HSE06, as a correction to r2SCAN+rVV10 gives a (100) slab of KNaBi₂Ti₂O₈ in P2₁ (against: CdTe) an IP_HSE06 of 4.83 eV and a HSE06 electron affinity of 0.91 eV. HSE06, as a correction to r2SCAN predicts that a (001) slab of alpha-lanthanum metaborate (against: Si) has an IP_HSE06 of 7.74 eV and a HSE06 electron affinity of 0.34 eV.